Simulation summary

Q: What does DFT-PBEsol give for Mg1 Se4 Sn3 (space group Cmmm) (remark: without LO-TO splitting)?
A: The highest zone-center phonon frequency is 191 cm⁻¹.

Task: estimate the DFT (LDA) result for B2 rhodium aluminide (remark: without LO-TO splitting).
Answer: highest zone-center phonon frequency 294 cm⁻¹

Task: estimate the PET-OMat-S (machine-learned potential) result for MgSnO3 (space group P21/m) (-2.4% uniaxial strain along [010]) (remark: without LO-TO splitting).
Answer: highest zone-center phonon frequency 683 cm⁻¹

Task: estimate the DFT (r2SCAN) result for TiSe (space group P-6m2) (remark: without LO-TO splitting).
Answer: highest zone-center phonon frequency 286 cm⁻¹